Task: estimate the HSE06 result for interstitial O in α-Al2O3 (R-3c) (charge +2, spin 1, about C1 symmetry, nucleus: O with 4 Al at 1.87 to 2.02 Å, 2.19 Å from the atom with the most spin) (remark: a lower, rearranged state exists; the ground state is unsure).
Answer: principal ¹⁷O hyperfine value (smallest in size) 1.10 MHz, principal ¹⁷O hyperfine value (middle in size) 1.27 MHz, principal ¹⁷O hyperfine value (largest in size) -45.4 MHz and core-polarization part of the isotropic ¹⁷O hyperfine coupling 12.8 MHz

Q: What does HSE06 give for Ag(i) in alpha-quartz SiO2 (charge 0, spin 1/2, about C2 symmetry, nucleus: O with 2 Si at 1.63 to 1.64 Å and 1 Ag at 2.36 Å, 2.36 Å from the atom with the most spin, mean of 2 alike) (remark: this charge is never the stable one)?
A: The principal ¹⁷O hyperfine value (smallest in size) is -18.1 MHz, the principal ¹⁷O hyperfine value (middle in size) is -18.1 MHz, the principal ¹⁷O hyperfine value (largest in size) is -23.3 MHz and the core-polarization part of the isotropic ¹⁷O hyperfine coupling is 0.89 MHz.